First-principles data

compound & space group & functional & volume per atom [Å³ per atom] \\
\hline
VNbCSi & R3m & PET-MAD-S 1.6 (machine-learned potential) & 12.8 \\